* bare α-quartz SiO$_2$(0001) surface, dangling bonds closed by siloxane bridges, band of the antisymmetric C-H stretch of CH3 bonded to N (the lower in wavenumber of 2 such; 2 modes per cell) at the reacting site after the step SiMe3(NMe2) → SiMe3* + NMe2*, 1.4 nm² cell: rev-vdW-DF2 (remark: the product may have lower forms) bond length averaged over the stretching bonds 1.106 Å